Calculated properties

intermetallic RuCu5 in Cmmm / DFT-LDA / density of electronic states g(E) within roughly 0.2 eV on either side of the Fermi level 0.828 states/eV per atom
hafnium tantalum titanium nitride HfTaTi2N4 in I4/mmm / N12 / density of electronic states g(E) within roughly 0.2 eV on either side of the Fermi level 0.436 states/eV per atom
MgY2Ag in P4mm / vdW-DF / density of electronic states g(E) within roughly 0.2 eV on either side of the Fermi level 1.235 states/eV per atom / avg. Fermi velocity vF 2.415 10⁵ m/s
intermetallic PtIrCu2 in Fm-3m / r²SCAN / density of electronic states g(E) within roughly 0.2 eV on either side of the Fermi level 1.654 states/eV per atom / avg. Fermi velocity vF 2.442 10⁵ m/s
intermetallic AuMg3Zn2 in Amm2 / r2SCAN+D4 / density of electronic states g(E) within roughly 0.2 eV on either side of the Fermi level 0.221 states/eV per atom
tin platinum germanide SnPtGe in F-43m, constrained to the SnCoGe lattice / r²SCAN / density of electronic states g(E) within roughly 0.2 eV on either side of the Fermi level 0.315 states/eV per atom / avg. Fermi velocity vF 7.520 10⁵ m/s / unscreened plasma energy averaged over polarisation directions 5.682 eV / direction-averaged resistivity scaling figure of merit (ρ0λ) 14.01 10⁻¹⁶ Ω m²
hafnium molybdenum nitride Hf2MoN in Immm / GGA-PBEsol / density of electronic states g(E) within roughly 0.2 eV on either side of the Fermi level 0.645 states/eV per atom / avg. Fermi velocity vF 3.090 10⁵ m/s / unscreened plasma energy averaged over polarisation directions 3.520 eV / direction-averaged resistivity scaling figure of merit (ρ0λ) 14.53 10⁻¹⁶ Ω m²
VPt5 in Cmmm / PBEsol+SOC / density of electronic states g(E) within roughly 0.2 eV on either side of the Fermi level 1.128 states/eV per atom / highest spin moment of any atom 0.679 μ_B / maximum absolute local orbital moment 0.039 μ_B
NiAs-type titanium monosulfide, ε_[1-100] = -3.6%, uniaxial / r2SCAN+rVV10 / density of electronic states g(E) within roughly 0.2 eV on either side of the Fermi level 0.467 states/eV per atom / avg. Fermi velocity vF 2.911 10⁵ m/s / energy difference ΔE with respect to the unstrained lattice 9.570 meV atom⁻¹ / axial stress under uniaxial loading (tensile positive) -6.454 GPa
Sr2Ir3Ge in R-3m / optB88-vdW / density of electronic states g(E) within roughly 0.2 eV on either side of the Fermi level 0.697 states/eV per atom
intermetallic TaPd2 in I4/mmm / GGA-PBEsol / density of electronic states g(E) within roughly 0.2 eV on either side of the Fermi level 0.519 states/eV per atom / avg. Fermi velocity vF 3.996 10⁵ m/s
intermetallic SnCu in Cmcm / r²SCAN / density of electronic states g(E) within roughly 0.2 eV on either side of the Fermi level 0.316 states/eV per atom / avg. Fermi velocity vF 11.65 10⁵ m/s / unscreened plasma energy averaged over polarisation directions 8.414 eV / direction-averaged resistivity scaling figure of merit (ρ0λ) 8.944 10⁻¹⁶ Ω m²
B1 indium nitride / GGA-PBEsol / density of electronic states g(E) within roughly 0.2 eV on either side of the Fermi level 0.022 states/eV per atom
LaNiBi2 in P4/nmm, on the lattice of LaPdBi2 / rev-vdW-DF2 / density of electronic states g(E) within roughly 0.2 eV on either side of the Fermi level 0.738 states/eV per atom
cadmium lead selenide CdPbSe2 in P4/mmm / vdW-DF2 / density of electronic states g(E) within roughly 0.2 eV on either side of the Fermi level 0.212 states/eV per atom / avg. Fermi velocity vF 4.694 10⁵ m/s / isotropic shear modulus μ (Hill approximation) 22.93 GPa / modulus of elasticity (Hill average) 58.92 GPa / elastic modulus C11 75.85 GPa / elastic modulus C12 40.60 GPa
Y2SiS in I41/amd / DFT-LDA / density of electronic states g(E) within roughly 0.2 eV on either side of the Fermi level 0.258 states/eV per atom
intermetallic Cu2Rh3Al5 in P4/mmm / r²SCAN / density of electronic states g(E) within roughly 0.2 eV on either side of the Fermi level 0.261 states/eV per atom
intermetallic SrPdCu4 in P-6m2 / HSE / density of electronic states g(E) within roughly 0.2 eV on either side of the Fermi level 0.270 states/eV per atom
SrIrSi in P4/nmm / HSE / density of electronic states g(E) within roughly 0.2 eV on either side of the Fermi level 0.395 states/eV per atom / isotropic shear modulus μ (Hill approximation) 37.30 GPa / modulus of elasticity (Hill average) 86.83 GPa / elastic modulus C11 178.4 GPa / elastic modulus C12 52.05 GPa / elastic modulus C13 16.92 GPa
intermetallic ZrTiPd in P4/nmm, under biaxial strain of -0.8% in the (001) plane / PBEsol+SOC / density of electronic states g(E) within roughly 0.2 eV on either side of the Fermi level 0.926 states/eV per atom
manganese aluminum (MnAl) in P4/mmm, at 10 GPa / GGA-PBEsol / density of electronic states g(E) within roughly 0.2 eV on either side of the Fermi level 0.973 states/eV per atom / avg. Fermi velocity vF 2.871 10⁵ m/s / degree of spin polarisation around EF -82.34 % / highest spin moment of any atom 1.764 μ_B [expt.: MnAl (τ, P4/mmm) at ambient pressure: ordered moment = 1.94 μB (for Mn)]
intermetallic Hf2Ru in P-3m1 / DFT-LDA / density of electronic states g(E) within roughly 0.2 eV on either side of the Fermi level 1.209 states/eV per atom
intermetallic TiPdRhGa in I-4m2 / DFT-LDA / density of electronic states g(E) within roughly 0.2 eV on either side of the Fermi level 0.577 states/eV per atom / avg. Fermi velocity vF 2.110 10⁵ m/s
intermetallic RhTi3 in Pm-3m / GGA-PBEsol / density of electronic states g(E) within roughly 0.2 eV on either side of the Fermi level 1.799 states/eV per atom / avg. Fermi velocity vF 2.594 10⁵ m/s